First-principles data

At the r2SCAN+rVV10 level, rhombohedral La7PCl12 (R-3) shows an electron effective mass of 1.20 m_e.

At the DFT (r2SCAN) level, cubic BaLaMgTaO6 (F-43m) shows an electron effective mass of 11.00 m_e.